Computed values

At the r2SCAN level, Co₂RhIr₉ intermetallic (P4/mmm) shows a shortest Co–Ir bond length of 2.67 Å, an Ir–Ir nearest-neighbor distance of 2.68 Å and a shortest Rh–Ir bond length of 2.69 Å.
According to r2SCAN, TlGd2CuS4 (Cmcm) has a shortest Cu–S bond length of 2.32 Å, a shortest Gd–S bond length of 2.73 Å and a shortest Tl–S bond length of 3.16 Å.
At the r2SCAN+rVV10 level, MgSb2Te4 (R-3m) shows a shortest Mg–Te bond length of 2.97 Å and a shortest Sb–Te bond length of 2.98 Å.
According to r2SCAN+rVV10, VTcSe4 (Cm) has a shortest V–Se bond length of 2.43 Å and a shortest Tc–Se bond length of 2.46 Å.